Simulation summary

Ag solute at the Σ5(310)[001] STGB in fcc Cu, solute on the Cu site 2.7 Å away from the interface plane, boundary area of 0.81 nm² per solute atom | r2SCAN (remark: this method missed its lab check) | E_seg relative to a substitutional site in bulk Cu (negative if bound): -0.07 eV